Computed values

DFT-r2SCAN predicts that Pt6B in C2/c has a DOS(EF) of 0.96 per eV per atom.
DFT-r2SCAN gives TaMo5 in Cmmm a DOS(EF) of 0.46 per eV per atom.